- Pd-Ni-Sn compound Pd₉NiSn₂ (P4/mmm), Cd atom occupying a Pd lattice site (site 2 of 4), 11.1% Cd: PBEsol (remark: doubtful) relative change in mean atomic volume 3.298 %
- iron bismuth oxide Fe₂Bi₅O₁₂ (P1̄), Se atom occupying an O lattice site (site 3 of 4), 1 in 24: r2SCAN (remark: not the ground state; doubtful: the cells may differ in a second way, such as a distortion that only some of them made, so their differences needn't come from the stated change) relative change in mean atomic volume 6.756 %
- lithium strontium ruthenium oxide LiSr₃Ru₂O₉ (P3̄), W atom occupying a Sr lattice site (site 1 of 2), 1 in 9: r2SCAN relative change in mean atomic volume 2.478 %
- copper gallium bromide CuGaBr₄ (I4̄), Sn atom occupying a Ga lattice site, 20% Sn: HSE06 (remark: doubtful: two programs disagree under PBEsol) relative change in mean atomic volume 3.291 %
- zirconium molybdenum oxide ZrMo₂O₈ (C2/m), Se atom occupying an O lattice site (site 3 of 3), 1 in 48: r²SCAN+rVV10 (remark: doubtful: the cells may differ in a second way, such as a distortion that only some of them made, so their differences needn't come from the stated change) relative change in mean atomic volume 10.72 %
- Ca-Pt-Zn-Sn compound Ca₂Pt₄ZnSn₃ (C222), Al atom occupying a Sn lattice site (4-fold site), 1 in 9: PBEsol (remark: doubtful: the cells may differ in a second way, such as a distortion that only some of them made, so their differences needn't come from the stated change) relative change in mean atomic volume -1.942 %
- AgBC₄N₄ (P4̄3m), Se atom occupying a N lattice site, 1 in 16: r2SCAN (remark: doubtful) relative change in mean atomic volume 1.737 %
- Ta4AlC3 (P63/mmc), Cl substituting for C (site 1 of 2), 16.7% Cl: r2SCAN relative change in mean atomic volume 8.255 %
- titanium cobalt germanide TiCoGe (P31m), Pd atom occupying a Ge lattice site (next to 3 Co and 6 Ti), 1 in 9: r2SCAN (remark: doubtful: the reference from which the result counts may be unsound) relative change in mean atomic volume 1.433 %
- CaSc2MoO6 (R3), H substituting for O (4-fold site), 1 in 24: r2SCAN (remark: doubtful: the cells may differ in a second way, such as a distortion that only some of them made, so their differences needn't come from the stated change) relative change in mean atomic volume 0.485 %
- lead telluride PbTe₃ (P4/nmm), P atom occupying a Te lattice site (next to 6 Te), 1 in 24: r2SCAN relative change in mean atomic volume -0.687 %
- Pb₄SnS₄Se (C2), In atom occupying a Sn lattice site, 1 in 5: r2SCAN (remark: doubtful: the cells may differ in a second way, such as a distortion that only some of them made, so their differences needn't come from the stated change) relative change in mean atomic volume 0.013 %